Compound	System	Method	Remark	Result
interstitial H at the Σ3 (112)[1-10] symmetric tilt grain boundary in CsCl-type NiAl	1.24 solute atoms per nm²	LAK + Landauer transport	the same calculation in r2SCAN missed its lab check on pure metals' clean boundaries	excess specific resistance relative to the clean boundary 0.009 fΩ m²; RA 0.314 fΩ m²; mean electron reflection probability 24.7 %; Landauer conductance divided by cross-sectional area 0.7874 ×10¹⁵ S/m²
Si at the Σ3(111)[1-10] coherent twin boundary in fcc Rh	dopant on Rh site, 1.33 dopant atoms/nm²	PBEsol + Landauer transport	the same calculation in r2SCAN missed its lab check on pure metals' clean boundaries; may not be converged	excess specific resistance relative to the clean boundary 0.0862 fΩ m²; RA 0.164 fΩ m²; mean electron reflection probability 26.5 %; Landauer conductance divided by cross-sectional area 1.617 ×10¹⁵ S/m²
interstitial O solute atom at the Σ27 asymmetric grain boundary of bcc Mo, (1 -4 1)/(-11 -4 5), 35.4°	position 55 in the MLIP stability order of 87 sites (most stable = 1), coverage of 0.79 solute atoms per nm²	PBEsol + Landauer transport	the same calculation in r2SCAN missed its lab check on pure metals' clean boundaries; the solute changed the boundary's structure	excess specific resistance relative to the clean boundary 0.057 fΩ m²; RA 0.965 fΩ m²; mean probability of electron backscattering into the (1 -4 1) grain for incidence from that grain 55.2 %; mean probability of electron backscattering into the (-11 -4 5) grain for incidence from that grain 54.6 %; Landauer conductance divided by cross-sectional area 0.5685 ×10¹⁵ S/m²
substitutional Cl on the Al site at the Σ7(321)[-111] symmetric tilt grain boundary in CsCl-type RuAl	segregant areal density 3.0 nm^-2	r²SCAN + Landauer transport	this method missed its lab check on pure metals' clean boundaries; the solute changed the boundary's structure; may not be converged	excess specific resistance relative to the clean boundary 0.56 fΩ m²; RA 1.68 fΩ m²; mean electron reflection probability 69.7 %; Landauer conductance divided by cross-sectional area 0.4149 ×10¹⁵ S/m²